Simulation summary

r²SCAN+rVV10 predicts that BaCa3O4 (Pm-3m) (remark: doubtful: it includes the strain energy of another functional's geometry) has a mixing energy relative to BaO and CaO in the Fm-3m structure of 181.2 meV/atom.